DFT results

r²SCAN+rVV10 run on GeH4 on a Si(100)-(2×1) slab whose dimer atoms each carry one H, coverage 0.85 per nm², intact (remark: not checked against measurements) finished: adsorption energy (negative if bound) = -0.19 eV
r²SCAN+rVV10 run on BaTiO3 (perovskite, 8 f.u.) with Ga-for-Ti substitution (×2) and O vacancy (×1), lowest arrangement found, stress-free, space group P4mm, pseudocubic axes a ≤ b ≤ c (remark: this method missed its lab check; the cell is polar, so this may be a frozen ferroelectric's response) finished: soft-mode frequency along a = 45 cm-1, soft-mode frequency along b = 45 cm-1, soft-mode frequency along c = 163 cm-1, soft-mode share of the ionic permittivity along a = 0.96, soft-mode share of the ionic permittivity along b = 0.96, soft-mode share of the ionic permittivity along c = 0.27
r²SCAN+rVV10 run on Sr/Ge co-substituted wurtzite GaN with cation-site fractions of 8.33% Sr and 8.33% Ge, stress-free, one quasi-random Ga40Sr4Ge4N48 cell finished: mean Born effective charge of Ga (perpendicular to c) = 2.67 e, mean Born effective charge of Ga (along c) = 2.79 e, mean Born effective charge of Sr (perpendicular to c) = 2.29 e, mean Born effective charge of Sr (along c) = 2.42 e, mean Born effective charge of Ge (perpendicular to c) = 3.13 e, mean Born effective charge of Ge (along c) = 3.34 e
LAK on r²SCAN geometries run on a-InGaZnO4 (low density, 5.53 g/cc), O atom (bonded to 1 In, 1 Ga and 2 Zn; 2.81 Å from the defect) at interstitial H (charge -1; as H on metal; nearest metals Zn at 1.6 Å, Zn at 1.7 Å, Zn at 2.5 Å, Zn at 2.9 Å and Zn at 3.1 Å) (remark: such values missed their lab check; a learned potential made the glass; usually not the lowest form at this charge; includes a lasting rearrangement of the glass) finished: quadrupole coupling C_Q of ¹⁷O = 3.49 MHz